Computed values

* N2H4* → 2 NH2* on Cp-precovered Mo(110) (1.7 Cp/nm²), slab cell with a surface area of 1.75 nm²: r2SCAN+rVV10//rev-vdW-DF2 (remark: not checked against measurements) reaction energy for separately adsorbed reactants and products -2.95 eV
* reaction Si(CH3)2(N(C(CH3)(NCH3))(CH3))* → Si(CH3)(N(C(CH3)(NCH3))(CH3))* + CH3* on Ru(0001): r2SCAN+rVV10//rev-vdW-DF2 (remark: not checked against measurements) reaction energy for separately adsorbed reactants and products -0.57 eV